Computed values

formula & system & theory & distance from the V atom to its nearest neighbour, F (charge -1) [Å] & displacement of the V atom from the lattice site (charge -1) [Å] & distance from the V atom to its nearest neighbour, F (charge -3) [Å] & displacement of the V atom from the lattice site (charge -3) [Å] \\
\hline
cubic CaF$_2$ & vanadium dopant on a Ca site & r²SCAN & 2.08 & 1.03 & 2.13 & 0.95 \\